Simulation summary

formula	space group	case	functional	remark	change in fault energy per 1% of sites, estimated for a dilute random solid solution [mJ/m²]
Ag	Fm-3m	Cu substituting for Ag at the (111) coherent twin boundary	r2SCAN (VASP)	this method missed its lab check; no larger than its uncertainty	-0.1